Relaxed structures from a DFT study of interstitial O near the interface of amorphous Al2O3 on amorphous SiO2

They can include metastable forms and reference structures, such as a clean host or a free molecule. Learned potentials proposed many of the starting structures, and made any amorphous part.

A periodic cell (Al52O149Si35, net moment 2 μB), relaxed in r2SCAN:
236
Lattice="11 0 0 0 11 0 0 0 24.3453" pbc="T T T"
Al 2.52 2.791 0.145
Al 2.404 8.419 0.093
Al 5.415 0.924 0.185
O 2.881 6.255 0.202
Si 7.151 7.329 0.297
O 1.048 1.863 0.419
Si 8.924 5.072 0.441
O 4.09 2.047 0.531
O 4.223 8.633 0.477
Al 6.011 4.703 0.557
O 2.45 10.248 0.695
Al 0.925 0.128 0.842
Al 10.516 2.706 0.9
O 7.669 4.275 1.165
O 6.07 6.428 1.162
O 9.462 1.438 1.302
Al 9.847 7.722 1.274
O 8.08 8.206 1.345
O 9.619 5.964 1.656
O 1.8 7.923 1.705
O 5.202 0.112 1.799
O 2.627 3.564 1.767
Al 3.897 9.915 1.761
Al 2.376 6.257 1.907
O 5.432 4.01 2.054
Al 4.177 2.844 2.202
O 10.902 3.466 2.463
O 0.638 10.752 2.576
Al 8.508 1.185 2.68
O 10.487 8.423 2.698
Al 5.447 6.659 2.876
O 7.544 10.738 2.926
Al 7.106 4.009 2.969
Al 10.371 5.095 3.027
O 1.207 5.448 2.958
O 5.805 8.335 2.962
Al 7.405 8.991 2.968
Al 1.262 9.061 2.999
O 7.084 2.202 3.086
O 3.71 6.324 3.099
Al 1.542 3.577 3.191
O 3.072 9.665 3.302
Al 5.932 0.762 3.395
O 4.437 1.883 3.649
O 8.758 4.383 3.685
Al 0.269 0.791 3.943
O 6.421 5.499 3.878
O 1.556 1.957 4.04
O 9.586 1.369 4.09
O 2.855 3.917 4.339
O 8.353 8.276 4.254
O 10.181 6.13 4.449
Al 10.147 7.908 4.42
O 0.914 8.438 4.638
O 5.519 10.51 4.61
Al 3.075 5.611 4.666
Al 3.86 9.985 4.877
Al 3.211 2.226 4.998
O 0.216 10.861 5.456
O 3.054 0.437 5.566
Al 9.346 2.234 5.625
O 10.6 3.504 5.636
Al 9.208 4.994 5.554
O 4.521 5.454 5.609
Al 6.27 5.816 5.772
O 3.435 8.537 5.831
O 6.586 1.447 5.949
O 7.986 6.21 5.923
O 2.032 6.288 5.907
Al 7.87 8.014 6.045
O 8.199 3.494 6.052
Al 1.725 8.058 6.154
Al 6.455 10.755 6.164
O 9.87 8.292 6.273
O 7.976 9.851 6.304
O 6.071 7.517 6.383
Al 1.614 0.217 6.513
Al 9.744 10.254 6.52
O 3.606 2.902 6.682
O 9.485 1.05 6.924
Al 6.816 2.854 6.902
O 10.104 5.54 7.099
O 5.338 9.823 7.099
O 6.103 4.508 7.156
Al 4.324 4.558 7.167
Al 4.562 8.108 7.173
Al 10.943 4.019 7.283
O 1.701 9.704 7.362
O 1.342 1.542 7.631
O 1.613 4.277 7.647
Al 2.012 5.994 7.835
Al 10.232 7.204 7.766
O 1.014 7.46 7.773
O 3.799 6.287 7.971
O 10.669 10.273 8.098
Al 10.679 1.197 8.324
Al 2.571 2.862 8.269
O 10.2 2.97 8.501
O 8.511 7.784 8.461
O 6.619 2.507 8.579
O 3.832 8.881 8.701
O 4.075 3.974 8.909
Al 5.354 9.955 8.852
O 7.041 10.73 8.907
Al 2.199 9.437 9.083
O 4.733 0.542 9.393
Al 6.194 4.065 9.413
O 8.019 4.63 9.397
O 10.344 6.439 9.486
Al 7.838 9.231 9.463
Al 8.579 6.304 9.591
Al 9.114 3.303 9.845
O 1.927 5.676 9.752
O 6.215 8.554 9.788
Al 6.449 1.234 9.87
O 1.783 2.79 9.954
Al 3.859 5.55 9.96
O 2.247 10.939 10.002
O 10.756 0.914 10.142
O 5.697 5.644 10.097
O 8.356 1.688 10.313
O 1.785 8.27 10.429
O 8.912 9.998 10.593
Al 0.58 6.907 10.683
Al 3.969 0.103 10.921
Si 9.35 0.491 10.915
Al 1.46 1.288 10.903
O 5.987 2.916 10.867
Al 1.568 4.283 10.923
O 4.026 7.04 11.026
Al 5.925 7.255 11.008
O 10.172 3.997 11.12
O 8.002 6.997 11.101
O 5.821 0.346 11.509
O 3.284 4.347 11.532
Si 3.031 8.206 11.574
O 10.5 7.791 11.741
O 3.823 9.551 11.666
O 3.067 1.2 11.956
O 1.054 5.641 12.073
O 7.824 4.078 12.189
Si 9.131 7.273 12.341
O 0.767 1.98 12.393
Si 6.461 3.269 12.39
O 9.478 0.771 12.491
Si 9.377 4.311 12.548
O 6.007 7.87 12.638
O 2.29 7.769 12.945
O 9.415 5.825 13.048
Si 6.079 0.485 13.112
Si 3.745 4.224 13.104
O 5.365 4.23 13.116
Si 10.472 1.761 13.32
O 6.793 1.946 13.265
Si 1.734 6.33 13.433
O 8.491 8.263 13.415
Si 3.249 1.301 13.582
O 9.858 3.237 13.641
Si 6.927 8.597 13.718
O 6.856 10.23 13.722
O 4.671 0.62 13.899
O 3.234 2.892 13.874
O 3.006 5.434 13.89
O 2.204 0.469 14.47
O 0.655 6.488 14.6
O 10.693 1.037 14.737
O 6.593 8.045 15.195
Si 1.005 0.584 15.546
Si 0.062 6.582 16.098
O 0.765 10.202 16.32
O 9.919 5.467 16.394
O 10.408 8.036 16.404
O 1.358 1.702 16.624
Si 6.824 8.002 16.778
O 1.291 6.355 17.107
O 7.841 6.814 17.203
O 7.212 9.538 17.22
Si 10.822 9.322 17.293
O 5.46 7.458 17.441
O 8.199 1.323 17.508
Si 8.855 5.638 17.623
O 1.809 3.874 17.77
O 8.197 4.141 17.878
O 9.582 10.164 17.878
Si 1.761 2.305 18.037
Si 8.072 10.72 17.966
O 3.221 8.459 18.083
Si 1.897 5.393 18.243
O 3.449 5.835 18.372
Si 4.25 7.252 18.437
O 3.227 1.811 18.526
Si 8.027 2.638 18.509
O 0.647 8.855 18.601
O 9.651 6.261 18.907
O 0.72 1.816 19.2
O 6.552 2.371 19.172
Si 2.141 8.99 19.158
O 7.368 10.86 19.437
O 2.466 10.509 19.513
O 1.029 5.465 19.614
Si 3.314 0.836 19.816
O 9.072 2.522 19.764
O 4.843 0.468 20.044
Si 6.364 0.996 20.042
O 4.744 7.344 19.992
Si 10.578 5.905 20.201
O 2.306 8.054 20.465
Si 0.863 1.573 20.815
O 9.651 4.815 20.946
O 2.489 1.53 21.066
Si 9.542 3.248 21.146
Si 3.638 7.476 21.174
O 0.19 0.249 21.44
O 10.886 6.924 21.385
O 0.04 2.757 21.546
O 6.652 1.266 21.584
O 3.349 6.091 21.932
O 9.976 9.118 22.091
O 4.214 8.545 22.236
O 8.461 2.968 22.322
Si 10.969 7.943 22.624
Si 10.21 10.625 22.588
O 8.818 0.422 22.731
Si 7.71 1.589 22.745
O 1.495 8.332 22.997
O 2.482 3.967 23.271
Si 3.419 5.266 23.317
O 5.208 10.637 23.426
Si 5.078 9.072 23.46
O 4.955 4.805 23.59
O 6.491 8.279 23.555
O 8.031 6.149 23.915
O 10.374 7.43 24.038
O 10.856 10.478 24.049
O 6.866 1.771 24.112
O 10.011 4.059 24.256

A periodic cell (Al52O149Si35, charge -2), relaxed in r2SCAN:
236
Lattice="11 0 0 0 11 0 0 0 24.3453" pbc="T T T"
Al 2.513 2.699 0.147
Al 2.325 8.722 0.097
Al 5.383 0.854 0.207
O 0.974 1.866 0.349
O 2.981 5.982 0.291
Si 7.142 7.307 0.257
O 4.169 8.64 0.421
Si 8.911 5.073 0.451
O 4.111 2.011 0.554
Al 5.995 4.661 0.562
O 2.365 10.387 0.565
Al 0.84 0.149 0.832
Al 10.493 2.735 0.886
O 6.052 6.419 1.125
O 9.423 1.458 1.233
O 7.653 4.273 1.162
Al 9.857 7.692 1.269
O 8.072 8.204 1.292
O 1.804 7.938 1.621
O 9.587 5.956 1.673
O 5.272 0.038 1.807
O 2.579 3.447 1.773
Al 2.349 6.263 1.882
Al 4.375 9.531 2.026
O 5.397 4.012 2.06
Al 4.154 2.826 2.211
O 10.879 3.483 2.433
Al 8.499 1.224 2.641
O 0.64 10.729 2.575
O 5.709 8.424 2.729
O 10.495 8.418 2.674
Al 5.391 6.642 2.817
Al 7.423 9.022 2.882
O 7.566 10.752 2.918
Al 7.125 4.046 3.012
O 1.218 5.44 2.955
Al 1.293 9.048 2.971
O 7.053 2.209 3.063
Al 10.297 5.074 3.087
O 3.669 6.386 3.112
Al 1.496 3.57 3.185
O 3.129 9.591 3.275
Al 5.923 0.797 3.402
O 4.401 1.856 3.654
O 8.727 4.332 3.727
O 6.333 5.569 3.833
Al 0.261 0.721 3.966
O 9.616 1.375 4.008
O 1.513 1.929 4.022
O 8.291 8.232 4.145
O 2.827 3.89 4.338
Al 10.153 7.898 4.406
O 10.203 6.159 4.46
O 0.929 8.466 4.619
O 5.47 10.514 4.572
Al 2.995 5.607 4.664
Al 3.803 10.01 4.895
Al 3.116 2.182 4.967
Al 9.448 2.319 5.499
Al 9.132 5.07 5.481
O 0.147 10.804 5.491
O 2.95 0.424 5.567
O 10.728 3.524 5.593
O 4.403 5.417 5.665
Al 6.17 5.834 5.702
O 3.408 8.58 5.833
O 6.498 1.51 5.946
O 7.889 6.237 5.869
O 1.98 6.313 5.894
Al 7.79 8.021 5.924
O 8.336 3.502 6.12
Al 6.407 10.816 6.137
Al 1.698 8.102 6.183
O 9.794 8.318 6.213
O 7.868 9.85 6.16
O 5.987 7.574 6.27
Al 9.578 10.27 6.533
Al 1.529 0.127 6.557
O 9.432 1.108 6.764
O 3.442 2.807 6.751
Al 6.958 2.843 6.935
O 6.133 4.403 6.874
Al 4.401 4.315 7.073
O 9.981 5.55 7.087
O 5.316 9.909 7.097
Al 4.541 8.214 7.181
Al 10.803 4.041 7.277
O 1.675 9.673 7.438
O 1.117 1.425 7.667
O 1.492 4.3 7.679
Al 10.181 7.203 7.728
O 0.939 7.427 7.741
Al 2.014 6.019 7.759
O 3.748 6.636 7.914
Al 2.241 2.757 8.157
O 9.813 10.281 8.3
Al 10.368 1.098 8.353
O 10.1 2.944 8.512
O 8.588 7.797 8.48
O 6.65 2.649 8.643
O 3.958 9.019 8.803
O 7.124 10.935 8.793
O 4.342 4.288 8.869
Al 5.501 10.05 8.859
Al 2.305 9.524 9.093
Al 8.201 9.536 9.237
O 4.815 0.624 9.43
O 8.008 4.705 9.431
Al 6.181 4.205 9.519
O 10.389 6.396 9.51
Al 4.074 6.008 9.589
Al 8.603 6.368 9.625
O 2.151 5.751 9.687
O 6.463 8.765 9.741
Al 6.504 1.322 9.887
O 1.842 2.844 9.92
Al 9.054 3.354 9.866
O 5.875 5.947 9.946
O 2.292 0.031 10.009
O 10.743 0.933 10.204
O 8.343 1.746 10.393
O 1.855 8.316 10.419
Al 0.621 6.961 10.65
Al 1.92 4.392 10.838
O 8.794 10.108 10.803
Al 4.008 0.171 10.931
Al 1.46 1.356 10.914
Si 9.346 0.568 11.044
O 6.048 3.103 10.992
O 4.162 7.181 10.979
Al 6.127 7.487 10.951
O 9.957 3.999 11.209
O 8.077 7.044 11.163
O 5.856 0.429 11.55
Si 3.102 8.26 11.57
O 3.342 4.145 11.748
O 10.582 7.871 11.736
O 3.808 9.646 11.74
O 3.096 1.252 11.992
O 1.146 5.667 11.974
O 0.801 2.034 12.424
Si 9.216 7.356 12.356
O 9.494 0.906 12.608
Si 6.434 3.358 12.562
O 7.716 4.298 12.568
Si 9.319 4.4 12.645
O 6.09 8.021 12.62
O 2.4 7.725 12.935
O 9.528 5.926 13.079
Si 6.115 0.53 13.151
O 6.821 1.983 13.339
Si 3.682 4.111 13.308
Si 10.526 1.897 13.38
O 5.294 4.152 13.405
Si 1.754 6.315 13.394
O 8.583 8.338 13.456
Si 3.251 1.242 13.619
O 9.911 3.36 13.733
Si 7.016 8.678 13.728
O 6.925 10.307 13.799
O 4.697 0.608 13.937
O 2.909 5.359 14.007
O 3.167 2.785 14.104
O 2.201 0.313 14.421
O 0.654 6.542 14.551
O 10.788 1.208 14.821
O 6.656 8.059 15.192
Si 1.051 0.524 15.529
Si 0.053 6.532 16.042
O 0.657 10.135 16.229
O 9.914 5.412 16.356
O 10.373 7.956 16.427
O 1.593 1.47 16.696
Si 6.828 7.943 16.774
O 1.277 6.267 17.057
O 7.842 6.75 17.211
Si 10.801 9.263 17.271
O 7.187 9.468 17.292
O 5.459 7.361 17.41
O 8.21 1.25 17.521
Si 8.872 5.578 17.603
O 1.733 3.771 17.731
O 8.221 4.075 17.867
O 9.571 10.082 17.911
O 3.222 8.345 18.049
Si 8.069 10.654 18.001
Si 1.812 2.215 18.075
Si 1.876 5.298 18.187
O 3.439 5.715 18.298
Si 4.243 7.131 18.402
Si 8.04 2.576 18.506
O 0.674 8.825 18.559
O 3.279 1.861 18.669
O 9.668 6.185 18.897
O 6.553 2.319 19.149
Si 2.167 8.924 19.122
O 0.753 1.702 19.215
O 2.53 10.448 19.426
O 7.39 10.826 19.481
O 1.043 5.396 19.582
O 9.075 2.46 19.769
Si 3.339 0.766 19.861
O 4.709 7.203 19.965
O 4.869 0.389 20.067
Si 6.372 0.966 20.058
Si 10.597 5.829 20.194
O 2.31 8.004 20.442
Si 0.862 1.472 20.84
O 9.663 4.743 20.94
O 2.477 1.363 21.129
Si 9.565 3.174 21.157
Si 3.628 7.402 21.173
O 10.923 6.843 21.381
O 0.126 0.186 21.465
O 0.078 2.706 21.523
O 6.628 1.312 21.583
O 3.346 6.05 21.982
O 4.241 8.532 22.149
O 9.984 9.023 22.081
O 8.525 2.858 22.352
Si 10.998 7.867 22.627
Si 10.146 10.532 22.605
O 8.719 0.277 22.684
Si 7.694 1.519 22.767
O 1.52 8.281 22.991
O 2.583 3.814 23.206
Si 3.477 5.144 23.33
Si 5.049 9.056 23.41
O 5.217 10.616 23.376
O 5.048 4.732 23.509
O 6.46 8.255 23.53
O 8.036 6.143 23.892
O 10.398 7.363 24.037
O 6.853 1.694 24.127
O 10.741 10.413 24.086
O 9.994 4.082 24.226

A periodic cell (Al52O149Si35, charge +1, net moment 1 μB), relaxed in HSE06:
236
Lattice="11 0 0 0 11 0 0 0 24.3453" pbc="T T T"
Al 2.378 8.395 0.03
Al 5.369 0.996 0.11
Al 2.513 2.9 0.131
O 2.883 6.338 0.19
Si 7.124 7.402 0.245
O 4.178 8.713 0.346
O 1.056 1.951 0.373
Si 8.899 5.141 0.41
O 4.088 2.15 0.5
Al 6.006 4.809 0.582
O 2.346 10.283 0.591
Al 0.848 0.216 0.751
Al 10.528 2.798 0.854
O 7.655 4.34 1.147
O 9.482 1.51 1.214
O 6.072 6.532 1.184
Al 9.851 7.749 1.203
O 8.093 8.292 1.241
O 9.556 6.027 1.638
Al 3.811 10.031 1.574
O 5.137 0.187 1.724
O 1.876 7.986 1.69
O 2.661 3.694 1.76
Al 2.402 6.31 1.922
O 5.45 4.095 2.079
Al 4.189 2.929 2.167
O 10.935 3.532 2.411
O 0.61 10.859 2.507
Al 8.515 1.241 2.575
O 10.527 8.508 2.575
Al 7.423 9.072 2.817
Al 1.258 9.19 2.847
O 7.493 10.816 2.781
O 1.21 5.526 2.944
Al 5.453 6.752 2.917
Al 7.142 4.086 2.986
Al 10.336 5.137 2.975
O 5.83 8.43 2.988
O 7.095 2.25 3.097
Al 5.933 0.845 3.238
Al 1.545 3.678 3.175
O 3.705 6.418 3.177
O 3.067 9.88 3.157
O 4.424 1.979 3.63
O 8.77 4.364 3.686
Al 0.326 0.886 3.912
O 1.676 1.99 3.879
O 6.382 5.588 3.942
O 9.588 1.315 3.993
O 8.411 8.37 4.072
O 10.176 6.242 4.323
Al 10.212 7.97 4.299
O 2.768 4.06 4.445
O 0.979 8.549 4.494
Al 3.857 10.3 4.652
O 5.549 10.825 4.674
Al 3.049 5.745 4.757
Al 3.161 2.334 4.983
Al 9.126 5.154 5.321
Al 9.406 2.312 5.441
O 0.265 10.89 5.445
O 10.896 3.197 5.452
O 3.002 0.535 5.604
O 3.574 8.81 5.588
O 4.413 5.713 5.827
Al 6.232 5.922 5.757
Al 7.911 8.195 5.771
Al 1.888 8.328 5.934
O 8.029 6.37 6.03
O 8.381 3.609 6.069
O 2.003 6.588 6.097
O 7.989 10.015 6.099
Al 6.514 0.008 6.192
O 6.133 7.716 6.163
O 9.848 8.324 6.167
Al 9.727 10.384 6.398
Al 1.6 0.147 6.58
O 6.568 1.636 6.622
O 3.53 2.956 6.705
O 10.312 5.412 6.696
O 9.486 1.168 6.772
Al 4.745 8.52 6.84
Al 10.986 3.867 7.027
O 6.098 4.578 7.027
Al 7.104 3.148 7.157
Al 4.332 4.549 7.264
O 1.733 9.501 7.332
O 5.619 9.988 7.275
Al 9.797 6.829 7.563
O 1.277 1.437 7.721
O 1.539 4.218 7.697
Al 1.825 5.935 7.792
O 10.285 10.411 8.13
Al 10.514 1.282 8.323
Al 2.51 2.802 8.254
O 3.518 5.872 8.325
O 10.125 3.07 8.386
O 0.443 6.921 8.441
O 8.803 8.041 8.513
O 4.011 8.725 8.505
O 8.698 5.655 8.73
O 7.591 0.602 9.038
O 7.344 3.289 8.978
O 4.255 3.638 9.004
Al 2.439 9.376 8.995
Al 5.626 9.524 8.99
O 7.525 10.271 9.013
Al 9.246 9.55 9.18
Al 8.976 4.024 9.33
Al 7.759 6.957 9.427
O 6.284 7.976 9.651
O 5.18 0 9.823
Al 5.835 3.719 9.838
O 1.93 2.698 9.952
O 2.472 10.854 9.966
Al 3.697 5.345 10.116
O 10.768 0.99 10.191
O 1.754 5.434 10.19
Al 0.676 6.846 10.222
O 1.885 8.201 10.268
O 5.63 5.354 10.366
Al 6.521 0.873 10.728
Al 1.568 1.219 10.834
O 9.472 9.839 10.831
O 9.701 4.126 10.897
O 4.001 6.876 11.11
O 10.293 7.264 11.13
O 8.202 1.103 11.182
O 5.886 2.53 11.186
O 7.774 6.729 11.156
Al 5.86 6.997 11.243
Al 4.001 10.793 11.171
Si 9.631 0.367 11.268
Al 1.531 3.938 11.289
Si 2.897 7.957 11.605
O 3.321 4.163 11.706
O 3.654 9.287 11.9
O 5.685 0.041 12.067
O 3.047 0.946 12.107
Si 9.058 7.081 12.147
O 0.92 2.347 12.187
O 7.56 4.048 12.342
Si 9.161 4.293 12.41
O 0.864 4.913 12.603
O 10.236 0.565 12.742
Si 6.386 3.071 12.727
O 1.921 7.337 12.702
O 6.02 7.836 12.771
O 9.298 5.763 13.039
O 8.582 8.268 13.13
Si 10.781 1.99 13.329
Si 3.651 4.064 13.317
O 9.696 3.151 13.382
O 5.26 3.982 13.415
Si 6.03 0.309 13.628
O 6.761 1.774 13.613
Si 1.563 5.979 13.559
Si 3.195 1.107 13.749
Si 7.089 8.458 13.798
O 3.089 2.7 14.001
O 2.99 5.333 14.065
O 6.899 10.069 14.119
O 4.59 0.517 14.316
O 2.068 0.216 14.456
O 0.597 6.453 14.73
O 0.13 1.764 14.873
O 7.032 7.761 15.245
Si 1.022 0.646 15.623
Si 10.942 6.546 16.191
O 0.197 10.4 16.166
O 9.763 5.457 16.419
O 10.316 8.017 16.441
O 1.825 1.328 16.813
Si 6.846 7.86 16.845
O 1.128 6.285 17.235
O 5.373 7.315 17.216
O 7.078 9.432 17.292
Si 10.663 9.353 17.277
O 7.765 6.733 17.547
O 8.134 1.191 17.591
O 1.708 3.758 17.657
Si 8.81 5.526 17.739
O 8.168 4.02 17.926
O 3.195 8.348 17.92
Si 1.867 2.239 18.126
O 9.422 9.982 18.07
Si 7.944 10.598 18.076
Si 1.848 5.257 18.228
O 3.401 5.711 18.246
Si 4.202 7.128 18.28
O 0.709 8.995 18.435
Si 7.99 2.53 18.571
O 3.296 2.016 18.847
O 9.724 6.066 18.967
Si 2.198 9.008 18.996
O 0.744 1.733 19.199
O 6.508 2.296 19.214
O 2.606 10.525 19.259
O 7.26 10.778 19.541
O 1.096 5.261 19.67
O 9.04 2.447 19.825
O 4.713 7.26 19.828
Si 3.317 0.799 19.916
Si 6.316 0.964 20.137
O 4.817 0.414 20.22
Si 10.655 5.749 20.254
O 2.342 8.119 20.343
Si 0.792 1.404 20.802
Si 3.669 7.513 21.048
O 9.725 4.709 21.056
O 2.376 1.244 21.182
Si 9.568 3.141 21.203
O 10.978 0.106 21.282
O 10.973 6.848 21.357
O 6.615 1.347 21.648
O 0.056 2.609 21.573
O 3.382 6.19 21.914
O 4.308 8.615 22.042
O 9.908 8.978 22.119
O 8.549 2.85 22.418
Si 10.103 10.516 22.525
Si 10.996 7.87 22.59
O 8.678 0.244 22.704
Si 7.712 1.522 22.797
O 1.503 8.347 22.919
O 2.5 4.064 23.247
Si 3.436 5.36 23.295
Si 5.051 9.142 23.337
O 5.123 10.711 23.365
O 6.46 8.355 23.517
O 4.963 4.905 23.608
O 7.99 6.209 23.883
O 10.469 7.34 24.026
O 10.816 10.516 23.956
O 6.894 1.726 24.173
O 10.002 4.152 24.233

A periodic cell (Al52O149Si35), relaxed in HSE06:
236
Lattice="11 0 0 0 11 0 0 0 24.3453" pbc="T T T"
Al 5.365 1.002 0.144
Al 2.374 8.42 0.053
Al 2.507 2.909 0.152
O 2.876 6.339 0.211
Si 7.117 7.414 0.262
O 1.048 1.958 0.374
Si 8.885 5.149 0.42
O 4.176 8.716 0.362
O 4.083 2.161 0.517
Al 5.988 4.819 0.598
O 2.362 10.295 0.605
Al 0.86 0.222 0.764
Al 10.516 2.806 0.854
O 9.46 1.521 1.195
O 7.638 4.352 1.151
O 6.058 6.542 1.188
Al 9.839 7.758 1.232
O 8.082 8.303 1.259
O 9.549 6.032 1.643
Al 3.822 10.029 1.61
O 1.86 7.996 1.701
O 5.136 0.198 1.751
O 2.643 3.694 1.777
Al 2.385 6.318 1.941
O 5.43 4.108 2.089
Al 4.173 2.939 2.192
O 10.921 3.543 2.404
O 0.61 10.865 2.511
Al 8.503 1.261 2.57
O 10.513 8.528 2.596
Al 7.402 9.095 2.839
O 7.489 10.835 2.789
Al 5.434 6.769 2.926
Al 1.251 9.194 2.874
Al 7.127 4.104 3.003
Al 10.32 5.141 2.991
O 1.192 5.531 2.954
O 5.803 8.451 2.962
O 7.083 2.269 3.084
Al 1.52 3.682 3.199
O 3.688 6.431 3.187
O 3.059 9.883 3.179
Al 5.929 0.86 3.291
O 4.414 1.984 3.644
O 8.756 4.376 3.693
Al 0.317 0.884 3.923
O 1.662 1.993 3.889
O 6.37 5.608 3.936
O 9.592 1.351 3.971
O 8.388 8.401 4.092
O 10.154 6.269 4.313
Al 10.191 7.996 4.327
O 2.764 4.064 4.441
O 0.971 8.547 4.51
Al 3.859 10.301 4.681
O 5.547 10.815 4.7
Al 3.035 5.75 4.776
Al 3.154 2.334 4.996
Al 9.125 5.196 5.338
Al 9.398 2.372 5.406
O 10.881 3.288 5.399
O 0.246 10.891 5.445
O 2.981 0.534 5.609
O 3.554 8.808 5.598
O 4.407 5.711 5.823
Al 6.221 5.942 5.763
Al 7.891 8.224 5.799
O 8.007 6.396 6.019
Al 1.873 8.328 5.959
O 8.407 3.667 6.085
O 1.999 6.588 6.111
O 7.968 10.04 6.134
O 6.11 7.734 6.153
O 9.834 8.342 6.176
Al 6.513 0.067 6.273
O 6.541 1.753 6.375
Al 9.693 10.433 6.418
Al 1.579 0.146 6.591
O 9.495 1.227 6.728
O 3.52 2.957 6.695
O 10.319 5.469 6.7
Al 4.731 8.537 6.851
Al 10.975 3.906 7.007
O 6.096 4.6 7.02
Al 7.103 3.167 7.12
Al 4.334 4.543 7.265
O 1.699 9.505 7.344
O 5.59 10.003 7.278
Al 9.819 6.88 7.594
O 1.253 1.448 7.708
O 1.536 4.223 7.676
Al 1.835 5.933 7.818
O 10.181 10.46 8.147
Al 2.498 2.8 8.244
Al 10.479 1.307 8.33
O 3.53 5.857 8.328
O 10.127 3.101 8.363
O 0.464 6.944 8.451
O 8.805 8.077 8.53
O 3.986 8.704 8.495
O 8.717 5.68 8.728
O 7.38 0.596 8.818
O 7.352 3.303 8.931
O 4.253 3.615 8.979
Al 2.427 9.368 9.009
Al 5.628 9.524 9.002
Al 9.096 9.637 9.213
Al 8.974 4.038 9.313
O 7.372 10.196 9.277
Al 7.762 6.974 9.416
O 6.242 7.905 9.632
O 5.059 0 9.76
Al 5.837 3.665 9.816
O 1.925 2.697 9.937
O 2.411 10.835 9.974
Al 3.709 5.317 10.116
O 10.765 1.028 10.186
O 1.756 5.426 10.171
Al 0.684 6.847 10.23
O 1.897 8.185 10.292
O 5.618 5.294 10.38
Al 6.627 0.753 10.529
Al 1.55 1.213 10.812
O 9.588 9.816 10.831
O 9.736 4.124 10.872
O 5.916 2.44 11.109
O 7.783 6.712 11.143
O 4.004 6.849 11.114
O 8.233 1.06 11.213
Al 5.861 6.947 11.226
O 10.316 7.212 11.168
Al 4.014 10.792 11.151
Si 9.652 0.351 11.272
Al 1.525 3.933 11.272
Si 2.92 7.949 11.614
O 3.317 4.138 11.684
O 3.671 9.284 11.898
O 5.752 10.981 11.961
O 3.053 0.939 12.088
Si 9.062 7.034 12.148
O 0.945 2.359 12.181
O 7.575 3.986 12.261
Si 9.164 4.25 12.377
Si 6.412 2.982 12.628
O 0.887 4.92 12.596
O 10.316 0.537 12.736
O 1.972 7.336 12.744
O 6.024 7.769 12.77
O 9.275 5.71 13.042
O 8.591 8.214 13.142
Si 10.808 1.976 13.31
O 5.294 3.912 13.332
Si 3.688 4.019 13.282
O 9.705 3.12 13.362
Si 6.072 0.257 13.518
O 6.783 1.725 13.571
Si 1.613 5.957 13.557
Si 3.232 1.077 13.718
Si 7.091 8.415 13.779
O 3.131 2.667 13.999
O 3.037 5.29 14.048
O 6.914 10.024 14.078
O 4.63 0.452 14.223
O 2.115 0.203 14.471
O 0.656 6.409 14.753
O 0.17 1.774 14.861
O 7.019 7.741 15.246
Si 1.055 0.653 15.607
Si 10.978 6.539 16.193
O 0.222 10.411 16.159
O 9.796 5.456 16.439
O 10.354 8.016 16.423
O 1.837 1.333 16.818
Si 6.855 7.854 16.84
O 5.391 7.304 17.25
O 1.142 6.299 17.271
O 7.085 9.429 17.286
Si 10.684 9.357 17.257
O 7.788 6.739 17.546
O 8.151 1.194 17.589
O 1.715 3.767 17.674
Si 8.832 5.533 17.746
O 8.189 4.026 17.937
O 3.209 8.345 17.934
O 9.434 9.977 18.045
Si 1.876 2.242 18.126
Si 7.957 10.596 18.059
Si 1.856 5.261 18.254
O 3.412 5.711 18.283
Si 4.215 7.128 18.305
O 0.719 9.006 18.43
Si 8.008 2.53 18.57
O 3.305 2.022 18.852
O 9.732 6.077 18.986
Si 2.204 9.011 18.999
O 0.755 1.735 19.202
O 6.525 2.296 19.213
O 2.618 10.527 19.263
O 7.273 10.774 19.528
O 1.1 5.258 19.695
O 9.055 2.442 19.826
Si 3.328 0.802 19.917
O 4.714 7.27 19.857
Si 6.332 0.959 20.13
O 4.83 0.416 20.212
Si 10.658 5.75 20.274
O 2.338 8.128 20.352
Si 0.803 1.411 20.805
O 9.717 4.707 21.062
Si 3.661 7.526 21.07
O 2.388 1.245 21.184
Si 9.575 3.137 21.207
O 10.98 0.12 21.285
O 10.975 6.837 21.39
O 6.632 1.331 21.641
O 0.07 2.621 21.572
O 3.37 6.202 21.933
O 4.3 8.632 22.058
O 9.926 8.986 22.114
O 8.558 2.834 22.417
Si 10.114 10.521 22.531
Si 0.002 7.876 22.612
O 8.683 0.233 22.719
Si 7.714 1.511 22.805
O 1.512 8.348 22.932
O 2.496 4.068 23.26
Si 3.427 5.369 23.314
Si 5.046 9.153 23.358
O 5.12 10.723 23.386
O 6.456 8.366 23.527
O 4.957 4.915 23.611
O 7.988 6.228 23.892
O 10.465 7.373 24.05
O 10.839 10.525 23.954
O 6.886 1.728 24.169
O 9.984 4.161 24.23
